Simulation summary

| formula | case | functional | remark | (-1/-2) charge transition level above the VBM of GaN [eV] | (-2/-3) charge transition level above the VBM of GaN [eV] |
|---|---|---|---|---|---|
| V_N near the Al2SiO5/GaN(0001) interface | 0.8 Å into the GaN from interface 2, the N face, (000-1), of GaN against Al2SiO5 | HISS | one site in one model; one charge is only metastable; the same calculation in HSE06 missed its lab check | 4.66 | 4.92 |